orthorhombic Pd6TaSc [No. 38]
functional: PET-OMat-S (machine-learned potential)
V/N: 15.8 Å3/atom